We ran MN15-L on indium replacing palladium (InPd) (next to 10 Pd and 4 Te) in Pd<sub>13</sub>Te<sub>3</sub> (space group Fd-3m) (1 in every 26 substituted) and found that its density of states N(E) averaged over approximately E<sub>F</sub> ± 0.4 eV is 0.518 states/eV per atom.

When Hf<sub>2</sub>Pd<sub>3</sub>Ag (space group P4mm) is calculated with DFT-PBEsol, the density of states N(E) averaged over approximately E<sub>F</sub> ± 0.4 eV is 0.406 states/eV per atom.

When Ag substituting for Mg in Mg4Bi3 (space group I-43d) (6.25% Ag) is calculated with r2SCAN+SOC, the density of states N(E) averaged over approximately E<sub>F</sub> ± 0.4 eV is 0.407 states/eV per atom.

When rhodium replacing niobium (RhNb) in Nb<sub>3</sub>Se<sub>4</sub> (space group P6<sub>3</sub>/m) (16.7% Rh-doped) is calculated with DFT-PBEsol, the density of states N(E) averaged over approximately E<sub>F</sub> ± 0.4 eV is 0.502 states/eV per atom.

We ran DFT (r2SCAN) on germanium replacing carbon (GeC) in RuCo<sub>2</sub>AlC (space group P4/mmm) (16.7% Ge-doped) and found that its density of states N(E) averaged over approximately E<sub>F</sub> ± 0.4 eV is 0.481 states/eV per atom, its spin polarization near the Fermi level is -19.02 %, its net spin magnetisation per cell is 9.594 μB and its largest local spin magnetic moment μ<sub>spin</sub> is 1.272 μB.

When titanium replacing zirconium (TiZr) (13-fold site) in Zr<sub>6</sub>FeSb<sub>2</sub> (space group P-62m) (5.56% Ti-doped) is calculated with hybrid DFT (HSE06), the density of states N(E) averaged over approximately E<sub>F</sub> ± 0.4 eV is 0.669 states/eV per atom.

When a neutral vacant rhodium site (VRh) (next to 2 Pd, 8 Rh and 2 Ru) in RuRh<sub>6</sub>Pd (space group P4/mmm) (simulation box of 32 atoms) is calculated with hybrid DFT (HSE06), the density of states N(E) averaged over approximately E<sub>F</sub> ± 0.4 eV is 0.895 states/eV per atom.

We ran r2SCAN+SOC on zinc replacing aluminum (ZnAl) in PdAl (space group P2<sub>1</sub>3) (1 in every 16 substituted) and found that its density of states N(E) averaged over approximately E<sub>F</sub> ± 0.4 eV is 0.289 states/eV per atom.

We ran DFT-PBEsol on manganese replacing titanium (MnTi) (next to 6 Pt, 4 Ti and 2 Zn) in Ti<sub>3</sub>Pt<sub>2</sub>Zn (space group Pmma) (1 in every 12 substituted) and found that its density of states N(E) averaged over approximately E<sub>F</sub> ± 0.4 eV is 0.902 states/eV per atom, its spin polarization near the Fermi level is -0.20 %, its net spin magnetisation per cell is 0.608 μB and its largest local spin magnetic moment μ<sub>spin</sub> is 2.407 μB.

We ran vdW-DF-C09 on a neutral vacant yttrium site (VY) (next to 2 Ge, 1 S and 3 Se) in Y<sub>6</sub>Ge<sub>2</sub>Se<sub>3</sub>S (space group P-1) (simulation box of 36 atoms) and found that its density of states N(E) averaged over approximately E<sub>F</sub> ± 0.4 eV is 0.270 states/eV per atom.

When Sb substituting for Ag (6-fold site) in Ag5Se4 (space group I4/m) (1 in 15) is calculated with optPBE-vdW, the density of states N(E) averaged over approximately E<sub>F</sub> ± 0.4 eV is 0.410 states/eV per atom.

We ran hybrid DFT (HSE06) on a neutral vacant hafnium site (VHf) in Ca<sub>3</sub>YHf<sub>2</sub>As<sub>6</sub> (space group C2/m) (simulation box of 36 atoms) and found that its density of states N(E) averaged over approximately E<sub>F</sub> ± 0.4 eV is 0.349 states/eV per atom.

When a neutral vacant zirconium site (VZr) in ZrIrIn<sub>5</sub> (space group P4/mmm) (simulation box of 28 atoms) is calculated with hybrid DFT (HSE06), the density of states N(E) averaged over approximately E<sub>F</sub> ± 0.4 eV is 0.284 states/eV per atom.

When Cd substituting for Al in τ-MnAl (space group P4/mmm) (1 in 16) is calculated with hybrid DFT (HSE06), the density of states N(E) averaged over approximately E<sub>F</sub> ± 0.4 eV is 0.412 states/eV per atom, the spin polarization near the Fermi level is -38.50 % and the largest local spin magnetic moment μ<sub>spin</sub> is 4.046 μB.

When Sr substituting for La (site 1 of 2) in La6NO5 (space group C2/m) (1 in 18) is calculated with SOGGA, the density of states N(E) averaged over approximately E<sub>F</sub> ± 0.4 eV is 0.388 states/eV per atom.

We ran r2SCAN-L on zinc replacing arsenic (ZnAs) (next to 4 Y and 2 Zr) in Y<sub>3</sub>ZrAs<sub>4</sub> (space group Cmmm) (1 in every 16 substituted) (remark: doubtful: the average over energy may be far from the value at the Fermi level itself, and can even change the other way) and found that its density of states N(E) averaged over approximately E<sub>F</sub> ± 0.4 eV is 0.282 states/eV per atom.